Calculated properties

With rev-vdW-DF2, we obtain for an ordered monolayer of the sulfonic acid C18H38O3S (R-SO3H → RSO3* + ½ H2, R = octadecyl) on pristine W(110) (surface density 4.04 molecules per nm², 2 in each cell) (remark: this kind of calculation missed its lab check) a coating thickness t (highest atom of the surface before coating to highest atom of the monolayer, H ignored) of 19.4 Å.
With rev-vdW-DF2, we obtain for an ordered monolayer of the amine C12H27N (R-NH2 → RNH2*, R = dodecyl) on pristine Re(0001) (surface density 3.81 molecules per nm², 1 in each cell) (remark: this kind of calculation missed its lab check) a coating thickness t (highest atom of the surface before coating to highest atom of the monolayer, H ignored) of 12.1 Å.
Calculations on an ordered monolayer of the phosphonic acid C12H24F3O3P (R-PO(OH)2 → RPO3H* + ½ H2, R = 12,12,12-trifluorododecyl) on pristine Ni(111) (surface density 3.85 molecules per nm², 1 in each cell) with rev-vdW-DF2 (remark: this kind of calculation missed its lab check) yield a coating thickness t (highest atom of the surface before coating to highest atom of the monolayer, H ignored) of 14.0 Å.
With rev-vdW-DF2, we obtain for an ordered monolayer of the phosphonic acid C6H7O3P (R-PO(OH)2 → RPO3H* + H*, R = phenyl, H* on a surface anion) on bare rutile GeO2(110) (surface density 2.8 molecules per nm², 1 in each cell) (remark: this kind of calculation missed its lab check; sensitive to the slab's thickness) a coating thickness t (highest atom of the surface before coating to highest atom of the monolayer, H ignored) of 5.1 Å.
With rev-vdW-DF2, we obtain for an ordered monolayer of the thiol C4H10S (R-SH → RS* + ½ H2, R = butyl) on pristine TiC(100) (surface density 3.57 molecules per nm², 1 in each cell) (remark: this kind of calculation missed its lab check) a coating thickness t (highest atom of the surface before coating to highest atom of the monolayer, H ignored) of 4.4 Å.
With rev-vdW-DF2, we obtain for an ordered monolayer of the phosphonic acid C12H27O3P (R-PO(OH)2 → RPO3H* + H*, R = dodecyl, H* on a surface anion) on pristine RuO2(110) (surface density 3.4 molecules per nm², 2 in each cell) (remark: this kind of calculation missed its lab check; r2SCAN+rVV10's magnetism here may be an artefact; a proton has passed between the heads, so the equation gives their average form; without spin, though the layer may be magnetic) a coating thickness t (highest atom of the surface before coating to highest atom of the monolayer, H ignored) of 11.4 Å.
With rev-vdW-DF2, we obtain for an ordered monolayer of the phosphonic acid C4H11O3P (R-PO(OH)2 → RPO3H* + H*, R = butyl, H* on a surface anion) on bare tetragonal SrTiO3(001), TiO2-ended (4.95 molecules per nm², 3 per cell) (remark: this kind of calculation missed its lab check; a proton has passed between the heads, so the equation gives their average form) a coating thickness t (highest atom of the surface before coating to highest atom of the monolayer, H ignored) of 7.9 Å.
Calculations on an ordered monolayer of the sulfonic acid C12H26O3S (R-SO3H → RSO3* + ½ H2, R = dodecyl) on bare Pt(111) (4.28 molecules per nm², 2 per cell) with rev-vdW-DF2 (remark: this kind of calculation missed its lab check; includes a rearrangement of the surface) yield a coating thickness t (highest atom of the surface before coating to highest atom of the monolayer, H ignored) of 14.5 Å.
Calculations on an ordered monolayer of the alcohol C12H26O (R-OH → RO* + ½ H2, R = dodecyl) on bare Au(111) (4.58 molecules per nm², 1 per cell) with rev-vdW-DF2 (remark: this kind of calculation missed its lab check; without the herringbone reconstruction) yield a coating thickness t (highest atom of the surface before coating to highest atom of the monolayer, H ignored) of 13.5 Å.
Calculations on an ordered monolayer of the alcohol C8H18O (R-OH → RO* + ½ H2, R = octyl) on bare Ir(111) (3.93 molecules per nm², 1 per cell) with rev-vdW-DF2 (remark: this kind of calculation missed its lab check) yield a coating thickness t (highest atom of the surface before coating to highest atom of the monolayer, H ignored) of 8.5 Å.